CdHg$_3$STe$_3$ (R3m) by Stillinger-Weber (force field) (remark: without LO-TO splitting) => highest phonon wavenumber at q = 0 (without LO–TO splitting) 325 cm-1
HfZrSnC (P-3m1) by HSEsol => volume 17.2 Å3/atom